crystal  space group  method  result
LaY2In9  P4/mmm, #123  r2SCAN  mean atoms-in-molecules (AIM) charge on La 1.21 e; mean atoms-in-molecules (AIM) charge on Y 1.46 e; mean atoms-in-molecules (AIM) charge on In -0.46 e
Y2Au2GeSi  P3m1, #156  r2SCAN  mean atoms-in-molecules (AIM) charge on Y 1.80 e; mean atoms-in-molecules (AIM) charge on Au -1.36 e; mean atoms-in-molecules (AIM) charge on Ge -0.54 e; mean atoms-in-molecules (AIM) charge on Si -0.35 e
Sc2RuCuGa4  Amm2, #38  r2SCAN  mean atoms-in-molecules (AIM) charge on Sc 1.57 e; mean atoms-in-molecules (AIM) charge on Ru -1.26 e; mean atoms-in-molecules (AIM) charge on Cu -0.75 e; mean atoms-in-molecules (AIM) charge on Ga -0.28 e
D022 TaGa3  -  r2SCAN  mean atoms-in-molecules (AIM) charge on Ta 0.68 e; mean atoms-in-molecules (AIM) charge on Ga -0.23 e
K6Br5Cl  C2/m, #12  r2SCAN+rVV10  mean atoms-in-molecules (AIM) charge on K 0.84 e; mean atoms-in-molecules (AIM) charge on Br -0.84 e; mean atoms-in-molecules (AIM) charge on Cl -0.86 e
V7Fe6  R-3m, #166  r2SCAN  mean atoms-in-molecules (AIM) charge on V 0.64 e; mean atoms-in-molecules (AIM) charge on Fe -0.75 e
MgIn3Bi  P-1, #2  r2SCAN+rVV10  mean atoms-in-molecules (AIM) charge on Mg 1.42 e; mean atoms-in-molecules (AIM) charge on In -0.25 e; mean atoms-in-molecules (AIM) charge on Bi -0.67 e
Y4CoAu  P-1, #2  r2SCAN  mean atoms-in-molecules (AIM) charge on Y 1.25 e; mean atoms-in-molecules (AIM) charge on Co -2.35 e; mean atoms-in-molecules (AIM) charge on Au -2.64 e
Ra3Cu2H8  R-3m, #166  r2SCAN  mean atoms-in-molecules (AIM) charge on Ra 1.45 e; mean atoms-in-molecules (AIM) charge on Cu 0.16 e; mean atoms-in-molecules (AIM) charge on H -0.58 e
Sr3TiRuO7  I4mm, #107  r2SCAN  mean atoms-in-molecules (AIM) charge on Sr 1.61 e; mean atoms-in-molecules (AIM) charge on Ti 2.31 e; mean atoms-in-molecules (AIM) charge on Ru 1.85 e; mean atoms-in-molecules (AIM) charge on O -1.28 e
MgGa3  Pm-3m, #221  r2SCAN  mean atoms-in-molecules (AIM) charge on Mg 1.58 e; mean atoms-in-molecules (AIM) charge on Ga -0.53 e
Cs4BiH  C2/c  r2SCAN+rVV10  mean atoms-in-molecules (AIM) charge on Cs 0.65 e; mean atoms-in-molecules (AIM) charge on Bi -1.83 e; mean atoms-in-molecules (AIM) charge on H -0.76 e
C10H14FN5O5  P2_1, #4  r2SCAN+rVV10  mean atoms-in-molecules (AIM) charge on C 0.91 e; mean atoms-in-molecules (AIM) charge on H 0.30 e; mean atoms-in-molecules (AIM) charge on O -1.22 e; mean atoms-in-molecules (AIM) charge on N -1.31 e; mean atoms-in-molecules (AIM) charge on F -0.67 e
NaLiHgBr4  Imma  r2SCAN+rVV10  mean atoms-in-molecules (AIM) charge on Na 0.86 e; mean atoms-in-molecules (AIM) charge on Li 0.91 e; mean atoms-in-molecules (AIM) charge on Hg 0.75 e; mean atoms-in-molecules (AIM) charge on Br -0.63 e
AgNb3O8  Cm, #8  r2SCAN  mean atoms-in-molecules (AIM) charge on Ag 0.72 e; mean atoms-in-molecules (AIM) charge on Nb 2.85 e; mean atoms-in-molecules (AIM) charge on O -1.16 e
Ca2CoAl4Ge2  I4/mmm, #139  r2SCAN  mean atoms-in-molecules (AIM) charge on Ca 1.32 e; mean atoms-in-molecules (AIM) charge on Co -4.13 e; mean atoms-in-molecules (AIM) charge on Al 1.53 e; mean atoms-in-molecules (AIM) charge on Ge -2.33 e
FrCaBr3  Pm-3m, #221  r2SCAN+rVV10  mean atoms-in-molecules (AIM) charge on Fr 0.87 e; mean atoms-in-molecules (AIM) charge on Ca 1.55 e; mean atoms-in-molecules (AIM) charge on Br -0.81 e
Ca2Pd3Bi5  Cmc2_1, #36  r2SCAN+rVV10  mean atoms-in-molecules (AIM) charge on Ca 1.40 e; mean atoms-in-molecules (AIM) charge on Pd -0.72 e; mean atoms-in-molecules (AIM) charge on Bi -0.12 e
BaAu3Ga2  Cmcm, #63  r2SCAN  mean atoms-in-molecules (AIM) charge on Ba 1.36 e; mean atoms-in-molecules (AIM) charge on Au -0.81 e; mean atoms-in-molecules (AIM) charge on Ga 0.53 e
NdTbH2I4  P-6m2  r2SCAN+rVV10  mean atoms-in-molecules (AIM) charge on Nd 1.82 e; mean atoms-in-molecules (AIM) charge on Tb 1.85 e; mean atoms-in-molecules (AIM) charge on H -0.63 e; mean atoms-in-molecules (AIM) charge on I -0.60 e
Mg3TiZn8  P3m1, #156  r2SCAN  mean atoms-in-molecules (AIM) charge on Mg 1.56 e; mean atoms-in-molecules (AIM) charge on Ti 1.06 e; mean atoms-in-molecules (AIM) charge on Zn -0.72 e
CaMgAgSn2  I-4m2, #119  r2SCAN  mean atoms-in-molecules (AIM) charge on Ca 1.43 e; mean atoms-in-molecules (AIM) charge on Mg 1.52 e; mean atoms-in-molecules (AIM) charge on Ag -0.57 e; mean atoms-in-molecules (AIM) charge on Sn -1.19 e
Pr3Pt4  R-3, #148  r2SCAN  mean atoms-in-molecules (AIM) charge on Pr 1.64 e; mean atoms-in-molecules (AIM) charge on Pt -1.23 e
LiCuTe  P4/nmm, #129  r2SCAN  mean atoms-in-molecules (AIM) charge on Li 0.89 e; mean atoms-in-molecules (AIM) charge on Cu 0.10 e; mean atoms-in-molecules (AIM) charge on Te -1.00 e
Cs2BaInBi2  Pmc2_1, #26  r2SCAN+rVV10  mean atoms-in-molecules (AIM) charge on Cs 0.63 e; mean atoms-in-molecules (AIM) charge on Ba 1.27 e; mean atoms-in-molecules (AIM) charge on In 0.01 e; mean atoms-in-molecules (AIM) charge on Bi -1.27 e
Na4ThW4O16  I4_1/a, #88  r2SCAN  mean atoms-in-molecules (AIM) charge on Na 0.90 e; mean atoms-in-molecules (AIM) charge on Th 2.91 e; mean atoms-in-molecules (AIM) charge on W 2.96 e; mean atoms-in-molecules (AIM) charge on O -1.15 e
Ca2PdF6  Cmce, #64  r2SCAN  mean atoms-in-molecules (AIM) charge on Ca 1.70 e; mean atoms-in-molecules (AIM) charge on Pd 1.17 e; mean atoms-in-molecules (AIM) charge on F -0.76 e
β-gallium(III) selenide  -  r2SCAN  mean atoms-in-molecules (AIM) charge on Ga 1.06 e; mean atoms-in-molecules (AIM) charge on Se -0.71 e
Y3Ir3In2Sn  Amm2, #38  r2SCAN  mean atoms-in-molecules (AIM) charge on Y 1.72 e; mean atoms-in-molecules (AIM) charge on Ir -1.86 e; mean atoms-in-molecules (AIM) charge on In 0.14 e; mean atoms-in-molecules (AIM) charge on Sn 0.15 e
Y2Fe2CP2  C2/m  r2SCAN  mean atoms-in-molecules (AIM) charge on Y 1.75 e; mean atoms-in-molecules (AIM) charge on Fe 0.35 e; mean atoms-in-molecules (AIM) charge on C -1.57 e; mean atoms-in-molecules (AIM) charge on P -1.32 e
cubic Mn3B7O13I boracite  -  r2SCAN+U  mean atoms-in-molecules (AIM) charge on Mn 1.53 e; mean atoms-in-molecules (AIM) charge on B 2.43 e; mean atoms-in-molecules (AIM) charge on O -1.61 e; mean atoms-in-molecules (AIM) charge on I -0.65 e
Ag2ZnAl3  P4/mmm, #123  r2SCAN  mean atoms-in-molecules (AIM) charge on Ag -0.70 e; mean atoms-in-molecules (AIM) charge on Zn -0.37 e; mean atoms-in-molecules (AIM) charge on Al 0.59 e